Calculated properties

When La3Pd4Si4 [Immm] is calculated with r²SCAN, from the Fermi surface, the average plasma frequency is 3.41 eV.

We ran r²SCAN with independent particles and HSE06's gap, at long wavelengths on Rb$_6$(TeO$_3$)TeF$_2$ [R3m] and found that its long-wavelength birefringence in the independent-particle approximation is 0.066 and its independent-particle refractive index in the long-wavelength limit is 1.79.

When K2GaNbS4 [I-42m] is calculated with r²SCAN+rVV10, the mass per unit volume is 2.97 g/cc, the E$_{compound}$ − E$_{competing}$ phases is 207 meV atom⁻¹ and the cohesive energy per atom is 4.14 eV per atom.

When Lu$_6$NiCu$_5$Si$_6$ [P$\bar{6}$2m] is calculated with DFT-r2SCAN, the energy width of the hyperbolic regime is 0.00 eV, the C* is 20, the CIE L* is 79, the a* is 1, the CIELAB yellow-blue coordinate b* is 20 and the lowest principal plasma energy is 2.22 eV.

We ran DFT-PBEsol on CaCu$_5$ [P6/mmm] and found that its ω$_{log}$ is 15.5 meV and its electron–phonon coupling constant times mean square phonon energy is 66 meV².

When trigonal TlSO₃Cl [P-3m1] is calculated with DFT-r2SCAN, the formation energy per atom is -1.2 eV per atom.

We ran DFT-PBE on Ca$_4$Cd$_2$In$_2$Te [I4/mmm] (wavelength: 800, thickness: 10) and found that its lowest principal plasma energy is 1.69 eV, its spectral reflectance at 800 nm is 71 %, its plasmonic quality factor −ε$_1$/ε$_2$ at 800 nm is 0.61, its CIE L* is 82, its a* is 4 and its CIELAB yellow-blue coordinate b* is 4.

When LiICl$_4$ [P4/n] is calculated with DFT-r2SCAN, the ion-clamped dielectric constant is 3.70.

When ScC [Cmcm] is calculated with DFT-r2SCAN, the volume per atom is 13 Å^3/atom.

We ran r²SCAN, for the best-conducting or the mean polarisation on Y$_2$AlGe$_2$ [P4/mbm] and found that its energy of the first plasmon for the polarisation of highest conductivity or averaged over polarisations is 15.36 eV.

We ran DFT-PBEsol on AcPd5P3 [Cmcm] and found that its mean linear thermal expansion coefficient at 300 K (full QHA, PBEsol) is 12.9 ppm/K and its fraction of the positive thermal expansion canceled by negative-Grüneisen modes at 300 K (PBEsol) is 2 %.

We ran at 0 K, r²SCAN on CsAu(IO$_3$)$_4$ [P1] and found that its largest clamped electro-optic coefficient is 12.44 pm/V, its maximum clamped electro-optic figure of merit n³r is 93.0 pm/V and its clamped n³r/ε in the optimal direction (ε parallel to the applied field) is 11.93 pm/V.

We ran r²SCAN+rVV10 on Cs$_2$LiCeCl$_6$ [Fm$\bar{3}$m] and found that its formation energy per atom is -2.5 eV per atom.

We ran phonons alone in r²SCAN, at 300 K on B2 ThSe and found that its electronic mean free path ℓ at T = 300 K is 30.7 nm.

We ran r²SCAN+rVV10 on NdPt$_3$Be$_2$ [P6/mmm] and found that its maximum plasma frequency over all directions is 7.56 eV and its plasma frequency anisotropy (ω$_p$,max − ω$_p$,min) is 3.53 eV.

When stannite-type Cu$_2$CdSiTe$_4$ is calculated with DFT-r2SCAN, the magnetization M is 0.0 μB/atom.